DFT results

[DFT (r2SCAN)] Ru (Fm-3m, no. 225), CTB on (111) (remark: not checked against measurements): planar fault energy = -252 mJ/m², unrelaxed fault energy = -188 mJ/m²
[r²SCAN+rVV10] a-Al2O3 slab with 7.2 surface OH per nm², WF6 adsorbed, 1.11 nm² of surface per supercell (remark: includes a surface proton's move; one patch of a glass that a learned potential made; the slab has a lower form): shortest distance from the molecule's W to the surface's O = 1.77 angstrom, shortest distance from the molecule's F to the surface's Al = 1.92 angstrom, shortest distance from the molecule's F to the surface's H = 1.41 angstrom, Δd_max(W–F)/d0 upon adsorption = 14 %, q_Bader of the adsorbed molecule = -0.68 e
[DFT (LDA)] planar-constrained hexagonal h-GaN with 16.7% of the cations replaced by Lu, in-plane lattice fixed to that of wurtzite (0001) at +1% biaxial strain, one Ga40Lu8N48 special quasirandom structure (remark: not checked against measurements): total energy relative to the wurtzite-structure film = 400.4 meV per formula unit
[r²SCAN+rVV10] a free-standing (011) film of 4 cation layers cut from polar orthorhombic (Pca21) HfO2, polar axis c, bare (remark: not checked against measurements; it may have no barrier to the lower form; only metastable): film-center polar displacement along the bulk polar direction divided by the bulk polar displacement = 44 %, in-plane cation–anion polar displacement magnitude δ∥ at the film center = 0.214 angstrom, polar shift of the cation sublattice against the anion sublattice at the slab center, toward the positive face = 0.017 angstrom
[PBEsol (partly with r²SCAN force constants) + T-matrix and Boltzmann transport] diamond-cubic Ge (Fd-3m), Mo on Ge's site, neutral, 2 unpaired electrons (remark: the same calculation in r2SCAN missed its lab check; leaves out scattering by the defect's spin or reorientation; from a small supercell, whose images affect the defect strongly; the host's gap nearly or wholly closes in this functional): phononic thermal conductivity at 300 K with 1 × 10¹⁷ defects per cubic centimeter = 49.8 W m-1 K-1, lattice thermal conductivity at 300 K for a defect concentration of 1 × 10¹⁸ cm⁻³ = 49.2 W m-1 K-1, lattice thermal conductivity at 300 K for a defect concentration of 1 × 10¹⁹ cm⁻³ = 44.9 W m-1 K-1, κph (T = 300 K, N_def = 1 × 10²⁰ cm⁻³) = 31.2 W m-1 K-1, κ_lat(300 K) at a defect concentration of 1×10²¹ cm⁻³ = 14.2 W m-1 K-1
[PBE0-D3(BJ)//ωB97X-D3(BJ)] gas-phase dissociative ionization e⁻ + SnMe3(OiPr) → SnMe3⁺ + OiPr + 2 e⁻ (remark: not checked against measurements): thermochemical threshold at 0 K = 9.68 eV
[PBE0-D3(BJ)/SMD//B3LYP-D4] H3O⁺-assisted hydrolysis of Y(OH)2(H2O)–OY(OH)2(H2O) (a cluster mimicking Y2O3) at the Y–O bond in water, 1 M etchant, +3 explicit H2O, hydrolytic cleavage (remark: this method missed its lab check; the metal has fewer neighbors than in many solids, so may react far more easily than its film; the metal may hold too few waters; ωB97M-V's barriers on metals are below measured ones; forms with a further bridge, which can be much lower, were left out): Δ‡G at 25 °C (greatest increase from the reactants or any preceding local minimum) = 47.3 kJ mol⁻¹, base-10 logarithm of the per-bond Eyring rate in s⁻¹ at 25 °C and an etchant concentration of 1 mol L⁻¹ = 4.5
[DFT (r2SCAN)] amorphous 10:1:1 indium-gallium-zinc oxide, 15 O atoms (those within 4 Å of the defect) at an O vacancy holding two H (charge 0; as two H on metals; the missing O was bonded to 3 In; nearest metals In at 1.7 Å, In at 2.3 Å, In at 2.3 Å, In at 3.1 Å and In at 3.6 Å) (remark: not checked against measurements; a learned potential made the glass): mean O 1s binding energy shift in the initial-state approximation, relative to the same atoms without the defect = 0.02 eV
[r²SCAN+rVV10] tetragonal (P42/nmc) ZrO2 with Y on 3.12% of the cation sites and F on 1.56% of the anion sites, stress-free, one quasi-random Zr31YO63F cell: mass density ρ = 6.063 g/cm^3, effective frequency of the polar lattice vibrations = 207 cm^-1
[r²SCAN+rVV10] single Au adatom on free-standing monolayer h-BN with a six-atom ring vacancy (remark: this method missed its lab check): adsorption energy at the most stable site, relative to the isolated atom (positive = bound) = 4.13 eV, lowest-energy-site energy with respect to bulk gold = -0.31 eV, lowest-energy-site energy with respect to an adatom on the pristine monolayer = -3.59 eV
[DFT (r2SCAN)] Si2Ti (Fddd, no. 70), substitutional W impurity at the Si site, cell axes in order of increasing length a, b, c (remark: not checked against measurements): defect formation energy relative to the lowest-energy W site at the Ti-rich limit where a native defect becomes spontaneous = 0.62 eV, defect formation energy relative to the lowest-energy W site at the Si-rich limit where a native defect becomes spontaneous = 6.11 eV, defect formation energy relative to the lowest-energy W site, with chemical potentials halfway between their extremes = 3.36 eV
[HSE06+rVV10 on r²SCAN+rVV10 geometries] single Mo atom on freestanding 1T-PtS2 monolayer with two S vacancies at nearest sites on opposite faces (remark: not checked against measurements; the empty opening is metastable; assumes that the spin changes freely; leaving the opening costs more; a lower state that displaces an atom of the sheet isn't counted): out-of-plane migration barrier through the layer, starting at the deepest site = 1.48 eV
[rev-vdW-DF2//r²SCAN+rVV10] HfF4 (amorphous), reaction Hf(NMe2)* + 3 F* → Hf vacancy + HfF3(NMe2)(g) at a top Hf atom (originally bonded to 6 F), periodic surface cell, 1.39 nm² in area (remark: not checked against measurements; one site of one small amorphous model): ΔE_des of the etch product = 2.51 eV
[ωB97M-V/C-PCM//B3LYP-D4] aqueous-phase Ge-O bond scission by H3PO4 in the SiGe oxide model cluster Ge(OH)2F-OSiH3, with 3 extra explicit water molecules and 1 M etchant, via an associative route (remark: this method missed its lab check): Δ‡G at 25 °C (greatest increase from the reactants or any preceding local minimum) = 55.6 kJ mol⁻¹, base-10 logarithm of the per-bond Eyring rate in s⁻¹ at 25 °C and an etchant concentration of 1 mol L⁻¹ = 3.1
[harmonic transition-state theory on optB88-vdW//rev-vdW-DF2] step MoO2Cl2* + H* → MoO2Cl* + HCl* on Mo5Si3(110) with Si termination (remark: the same calculation in rev-vdW-DF2 missed its lab check on barriers): log10(kf/s⁻¹) at 200 °C, per site at unit coverages = -1.1, log10(kf/s⁻¹) at 300 °C, per site at unit coverages = 1.8, log10(kf/s⁻¹) at 400 °C, per site at unit coverages = 3.8, log10 kb (s⁻¹ per site, unit coverages) at 300 °C = 9.0
[ωB97M-V/SMD//B3LYP-D4] reaction in which aqueous peracetic acid oxidizes the germanium–hydrogen bond of the GeH2(SiH3)-H cluster model for SiGe, single-step oxidation in 1 M etchant, 3 extra water molecules treated explicitly (remark: this method missed its lab check): free energy of the pre-reaction complex with respect to the isolated reactants at 25 °C = 23.8 kJ mol⁻¹, Gibbs free energy change from the separated reactants to the product complex at 25 °C = -335.9 kJ mol⁻¹